Q: What does DFT-PBE give for YNa3Cl6 [Fm-3m] (remark: doubtful: it includes the strain energy of another functional's geometry)?
A: The structural energy difference relative to the P21/c form is 133.6 meV per atom.

Q: What does DFT-PBE give for polar orthorhombic HfO2 [Pca21] (remark: doubtful: it includes the strain energy of another functional's geometry)?
A: The structural energy difference relative to the P21/c form is 26.28 meV per atom.